C solute atom at the [1-10]-axis Σ11 symmetric tilt CSL boundary on the (113) plane of fcc Ag, most favorable segregation site, 1 solute per 0.70 nm²
functional: r2SCAN
nearest Ag neighbor distance of the C solute: 2.26 Å
net Bader charge of the C solute: -0.77 e
Voronoi volume of the C solute: 11.2 Å3